## C (space group Fd-3m), Fe on C's site, charge -1, spin 1/2, about C3v symmetry, nucleus: C with 3 C at 1.49 to 1.52 Å and 1 Fe at 1.75 Å, 1.75 Å from the atom with the most spin, mean of 3 alike
r2SCAN on HSE06 geometries results
remark: in a test radical the isotropic part was over 25% off the all-electron value
isotropic HFCC for ¹³C: -10.9 MHz
¹³C anisotropic hyperfine parameter b (A∥ = a + 2b): 1.45 MHz

## 3C-silicon carbide (space group F-43m), substitutional Pt on the Si site, 3C polytype, charge +1, spin 1/2, about C1 symmetry, nucleus: C with 4 Si at 1.88 to 1.89 Å, 4.76 Å from the atom with the most spin, mean of 2 alike
PBEsol on HSE06 geometries results
isotropic HFCC for ¹³C: 18.2 MHz
¹³C anisotropic hyperfine parameter b (A∥ = a + 2b): 2.61 MHz
site spin magnetisation (Voronoi-cell integration): 0.026 electrons